Calculated properties

[r2SCAN] cubic Laves phase YCo2 (Fd-3m), Ta substituting for Y, 1 in 8: substitutional energy = 0.78 eV